Calculated properties

crystal & space group & method & remark & net spin moment [μB per atom] & lab value \\
\hline
GeSi2O6 & C2 & r2SCAN & - & 0.00 & - \\
Ba2Sm2ZnMn2FeO10 & P-4m2, #115 & r²SCANh & 4f moments left out & 0.00 & - \\
Ca2MoCu & Pmmn, #59 & r2SCAN & - & 0.00 & - \\
SrAg2F4 & P4/mmm, #123 & r²SCAN+rVV10 & - & 0.00 & - \\
B2CO & Amm2, #38 & r2SCAN & - & 0.00 & - \\
YRuVO6 & P-1, #2 & r2SCAN & - & 0.01 & - \\
Ta2TcC2 & P4/nmm, #129 & r2SCAN & - & 0.00 & - \\
Cu2FeAlRh2O7 & R3m, #160 & r²SCAN+U+rVV10 & the magnetic order is undecided & 0.00 & - \\
MgCdZnO3 & P21/m & r2SCAN & - & 0.00 & - \\
Ag5Fe3F14 & R-3m & HSE06 & the magnetic order is undecided & 0.00 & Ag5Fe3F14 (phase not stated): saturation moment per atom 0.226 μB (powder, extrapolated to 0 K) \\
CoNbF6 & Pc, #7 & r²SCAN+U & - & 0.00 & - \\
ScGa3O6 & C2/m & r2SCAN & - & 0.00 & - \\
BaMnSe2 & Pnma, #62 & r2SCAN & - & 0.00 & - \\
Ag2ScCl7 & C2/c, #15 & r²SCAN+rVV10 & - & 0.00 & - \\
Ti2TaS5 & P3m1, #156 & r²SCAN+rVV10 & the magnetic order is undecided & 0.03 & - \\
CsZnBi & Cmcm, #63 & r2SCAN & - & 0.00 & - \\
ZrSnGe2 & C2/m & r2SCAN & - & 0.00 & - \\
RuV2O5 & P21/c & HSE06 & - & 0.25 & - \\
Cu5O4 & Pmmm & r²SCAN+U & - & 0.00 & - \\
Mn3Ru4Ir9 & R-3m, #166 & r2SCAN & - & 0.00 & - \\
LaAgSb2O5 & P4/mbm & r²SCAN+rVV10 & - & 0.00 & - \\
MgOsH8 & I-4, #82 & r2SCAN & - & 0.00 & - \\
FeMoO4 & P2/c & r²SCAN+U & - & 0.00 & - \\
CuGa3O6 & P2/c, #13 & r2SCAN & - & 0.00 & - \\